Computed values

We ran transition-state theory on RPBE//r²SCAN+rVV10 on the reaction Cl* + H* → HCl(g) (recombinative desorption) at two top atoms that face each other across a trough (In-Cl and As-H) on InAs (110) surface, otherwise clean (1.57 nm² surface cell) (remark: r2SCAN+rVV10 missed its lab check on barriers; the products lie above the transition state) and found that its log10 of the rate constant of crossing the barrier in s⁻¹ (400 °C) is 9.5, its log10 of the rate constant of crossing the barrier in s⁻¹ (550 °C) is 10.0 and its log10 of the rate constant of crossing the barrier in s⁻¹ (700 °C) is 10.4.

When the ligand transfer Cl* + Hacac → acac* + HCl, which hands acac to the added Co atom (originally bonded to 4 Cl) on CoCl2(10-14) carrying one additional CoCl2 formula unit (1.49 nm² surface cell) is calculated with transition-state theory on r²SCAN+rVV10 (remark: this method missed its lab check on barriers; a higher saddle may lie on the way), the log10 of the rate constant of crossing the barrier in s⁻¹ (from the adsorbed state, 150 °C) is 5.5, the log10 of the rate constant of crossing the barrier in s⁻¹ (from the adsorbed state, 250 °C) is 6.8 and the log10 of the rate constant of crossing the barrier in s⁻¹ (from the adsorbed state, 350 °C) is 7.7.